Computed values

* monoclinic Cu₂ZrTeSeS (space group C2/m): r2SCAN meta-GGA mean longitudinal polar phonon 25 meV
* triclinic SrLaTa₂O₃N₃ (space group P1), hole carriers: r²SCAN + SOC Seebeck coefficient at 600 K (doping 1e+18 per cm³) 709 μV/K, Seebeck coefficient at 600 K (doping 1e+19 per cm³) 511 μV/K, Seebeck coefficient at 600 K (doping 1e+20 per cm³) 313 μV/K, Seebeck coefficient at 600 K (doping 1e+21 per cm³) 122 μV/K
* triclinic Ni₂P₂Se₃S₃ (space group P1), absolute temperature 300 K: r²SCAN+rVV10 frequency below which heat is carried in 100 nm grains (50%) 57 cm-1, frequency below which heat is carried in 100 nm grains (90%) 90 cm-1
* Ba3InS4Cl (space group I4/mcm): r²SCAN and r²SCAN+rVV10 highest polar longitudinal frequency 379 cm-1